Computed values

[PBEsol (partly with r2SCAN force constants) + T-matrix and Boltzmann transport] ZnInGaO4 (space group R3m, rhombohedral), boron substitutional on zinc, ordered host, 1×10²⁰ defects per cm³ in charge state +1, at 300 K, within the RTA, excluding free-carrier scattering (remark: the same calculation in r2SCAN missed its lab check on dopants that give free carriers; the defect's scattering is probably a little low; the real, disordered material conducts heat much less well): phonon mean free path (below which 50% of the heat is carried) = 240 nm